First-principles data

crystal & space group & method & wavenumber of the lowest-lying optical phonon at the Brillouin zone centre (negative if imaginary) [1/cm] \\
\hline
AgAl$_5$ & No. 47 & DFT (PBEsol) & 81.64 \\